Formula	Symmetry	Method	Result
Ba2CaPd3Sb4	#115	HSE	calculated Eg (with SOC) 0.00 eV
CuPdTe4	#10	r2SCAN+rVV10	400–700 nm absorption cross section per volume of a sphere in water in the small-particle limit 23 μm²/μm³; 700–1350 nm absorption cross section per volume of a sphere in water in the small-particle limit 5.8 μm²/μm³
LaEuCuO4	#107	r²SCAN	first-neighbor distance r(Cu–O) 1.97 Å; first-neighbor distance r(Eu–O) 2.31 Å; first-neighbor distance r(La–O) 2.35 Å
YCuPO	#129	r²SCAN	average Bader charge of Y 2.14 e; average Bader charge of Cu 0.25 e; average Bader charge of P -0.98 e; average Bader charge of O -1.41 e
NaLiPuBr6	P-31c	r2SCAN+rVV10	magnetic moment per atom 0.44 Bohr magnetons per atom
YNbB4	#71	r²SCAN	L* 77; a* (CIELAB colour) -2; color parameter b* 6; CIELAB chroma C* 6
NbNiCu	#191	r²SCAN	interband contribution to ε2 at 0.5 eV 64; interband contribution to ε2 at 0.75 eV 35; interband contribution to ε2 at 1 eV 26; interband contribution to ε2 at 1.25 eV 31; interband contribution to ε2 at 1.5 eV 32; interband contribution to ε2 at 2 eV 31
Y4Mg	#139	r²SCAN	electron occupation of the 4d subshell per yttrium atom 2.2; DOS-weighted average of E − EF over occupied Y 4d states -0.91 eV
TlIn4Br5	Immm	HSE	calculated bandgap energy 1.72 eV
Cs3Pb2SnCl9	#164	r2SCAN+rVV10	VB1–VB2 splitting 2.66 eV
LaScCu2	#166	r²SCAN	La 5d partial density of states at the Fermi level per eV per La atom 0.89; La 4f partial density of states at the Fermi level per eV per La atom 0.073; Sc 3d partial density of states at the Fermi level per eV per Sc atom 0.78; Cu 3d partial density of states at the Fermi level per eV per Cu atom 0.058
Cu5ZnAl2	#139	r²SCAN	reflectance at 450 nm 54 %; reflectance at 550 nm 47 %; reflectance at 633 nm 67 %; reflectance at 650 nm 73 %
La5RhIr2	#63	r²SCAN	electron occupation of the 5d subshell per lanthanum atom 2.0; DOS-weighted average of E − EF over occupied La 5d states -2.20 eV; electron occupation of the 4f subshell per lanthanum atom 0.2; DOS-weighted average of E − EF over occupied La 4f states -2.32 eV; electron occupation of the 4d subshell per rhodium atom 8.4; DOS-weighted average of E − EF over occupied Rh 4d states -2.64 eV
SrMgSi	#62	r²SCAN	Pugh ratio (K/G) 1.28; speed of longitudinal sound waves 5.53 km s⁻¹; vt 3.43 km s⁻¹; mean sound velocity vm 3.78 km s⁻¹; Debye temperature (ΘD) 383 K; minimum lattice thermal conductivity 0.80 W/m·K
Sc2CoGe3	#8	r²SCAN	L* 78; a* (CIELAB colour) 2; color parameter b* 3; CIELAB chroma C* 3
Ag3TeSe2	C2/m	r2SCAN+rVV10	V/N 24.4 Å^3/atom